Calculated properties

## Ca$_4$LaO(BO$_3$)$_3$ [Cm, no. 8], site: Ca1
r²SCAN+U, at the excited state's structure results
depth of Eu²⁺'s 5d level below the conduction band: 0.94 eV